Computed values

With r2SCAN, we obtain for zinc-blende GeC (space group F-43m) a one-third of the trace of the high-frequency dielectric tensor of 7.546, a zero-frequency electronic refractive index (directional average) of 2.747 and an optical birefringence (extraordinary minus ordinary) of 0.000.
With PBE, we obtain for a sheet of BiGeSbTe4 (in-plane uniaxial ε = +4%, ⊥ shortest lattice translation) a m_h* (harmonic average over directions) of 0.484 m_e, an E(ε) − E(0) of 8.674 meV/atom and a 2D uniaxial stress σ (positive in tension) of 3.048 N/m.
Calculations on Ni4O8VZn (space group F-43m) with PBE+U yield an E_f of -1.53 eV per atom.
Calculations on Bi5Ga6Sb (space group Pmm2) (uniaxial [100] strain of +0.8%) with MACE-MPA-0 (machine-learned potential) yield a cell volume per atom of 32.2 Å³ per atom.